Simulation summary

Within MACE-MPA-0 (machine-learned potential), Ga6AlInO12 [#1] (remark: doubtful: the cell and its end members may not have kept one structure) is found to have a formation energy referenced to the Cm phases of Ga3AlO6 and Ga3InO6 of -2.634 meV per atom.